First-principles data

## atomic Cl adsorbed on Si(100)-(2×1), with one Cl on each dimer atom, θ = 0.85 nm⁻²
r²SCAN+rVV10 results
remark: a bond of the surface opens
adsorption-induced vacuum level shift: -0.06 eV
absolute Hirshfeld spin moment of the adsorbate: 0.01 μB